LiNbO3-type TiZnO3
functional: DFT (PBE)
hole mass (harmonic mean over directions): 2.020 m_e

Pb2Cs2Br3I3 (Pmmm), at 0.5 GPa
functional: DFT (PBE)
hole mass (harmonic mean over directions): 0.108 m_e